At the r2SCAN+D3(BJ) level, an isolated sheet of rhombohedral Sb₂SeTe₂ (R3m) (2-layer) shows an energy of cleavage of 0.38 J/m2. At the PBE+D3(BJ) level, a sheet of Hf2ZrSe6 (C2/m) (2 layers) shows an energy of cleavage of 0.45 J/m2. According to PET-OMat-S+D3(BJ) (machine-learned potential), an isolated sheet of rhombohedral ScAsSe₂Te (R3m) (2-layer) has an energy of cleavage of 0.75 J/m2. According to LDA, an isolated sheet of 1T-hafnium disulphide (P3̄m1) (4-layer) has an energy of cleavage of 0.21 J/m2.